Calculated properties

ScCo4Al3 in P4/mmm, #123 was studied in PBEsol+DMFT, where its largest lasting moment of a d shell in the paramagnet equals 0.130 μB and its largest instantaneous moment of a d shell equals 1.350 μB.